optB86b-vdW run on AgAl4Co4Cu [Pm] (remark: doubtful: it includes the strain energy of another functional's geometry) finished: ΔE_mix vs. R3m Co2AgAl2 and R3m Co2CuAl2 = 1.218 meV/atom